First-principles data

## LiNbO3-type lithium tantalate, tantalum-site erbium (Er_Ta)
HSE06 results
lowest stable charge: -2 e